Simulation summary

Al2Mg15Ba2 in R-3m, No. 166 by r2SCAN → net moment 0.00 μB/atom
SnIn6Br8 in R-3, No. 148 by r2SCAN+rVV10 → net moment 0.00 μB/atom
NbNi2Al5 in I4/mmm by r2SCAN → net moment 0.00 μB/atom
Bi2Sc3S in P-3m1, No. 164 by r2SCAN → net moment 0.00 μB/atom
Ne63Tl in Fm-3m, No. 225 by r2SCAN (remark: the magnetic order is undecided) → net moment 0.02 μB/atom
RbTaO3 in R3m by r2SCAN → net moment 0.00 μB/atom
Ir2V in P-3m1, No. 164 by r2SCAN (remark: the magnetic order is undecided) → net moment 0.04 μB/atom
InPdNb2 in I4/mmm, No. 139 by r2SCAN → net moment 0.00 μB/atom
Ag3PdF6 in P21/c by r2SCAN → net moment 0.10 μB/atom
WSn7Ag32Se32 in Cm, No. 8 by r2SCAN+rVV10 (remark: the magnetic order is undecided) → net moment 0.03 μB/atom
Zn3Y2 in Immm, No. 71 by r2SCAN → net moment 0.00 μB/atom
Nb36CuGa17C18 in P-6m2 by r2SCAN → net moment 0.00 μB/atom
Ga4HgAs4Se in R3m, No. 160 by r2SCAN → net moment 0.00 μB/atom
Fe2O5P in C2/c, No. 15 by HSE06 → net moment 0.00 μB/atom
Au2Pd3Ba in Cmmm, No. 65 by r2SCAN → net moment 0.00 μB/atom
ordered Ta0.5Nb0.5VNi in Amm2, No. 38 by r2SCAN → net moment 0.00 μB/atom
PdBe31O32 in P1, No. 1 by r2SCAN (remark: the magnetic order is undecided) → net moment 0.03 μB/atom
InBi2S4 in Pbam, No. 55 by r2SCAN+rVV10 → net moment 0.00 μB/atom
ZnCo3N in Pm-3m, No. 221 by r2SCAN → net moment 0.71 μB/atom
NaGe2N3 in Cmc21, No. 36 by r2SCAN+rVV10 → net moment 0.00 μB/atom
PbCuDy in P63mc, No. 186 by PBEsol (remark: 4f moments left out) → net moment 0.00 μB/atom
CuSc2Sb4 in P-4m2, No. 115 by r2SCAN → net moment 0.00 μB/atom
orthorhombic Ag8GeS6 by HSE06 → net moment 0.00 μB/atom
Si2SeS in Pmc21 by r2SCAN+D4 → net moment 0.00 μB/atom